- clean Si(001)-2×1, strained by +3.0% in its plane, neutral Al atom on Si's site, 2.51 nm² cell: r²SCAN+rVV10 (remark: a bare dimer is flat rather than buckled in some state; a structure isn't fully relaxed; includes a rearrangement of the surface; on this stretched face a flat dimer may be lower; the reference has a trapped carrier, so it depends on that one's depth) mean length of the Al atom's bonds to the host (in the third atomic layer (under a dimer row)) 2.62 Å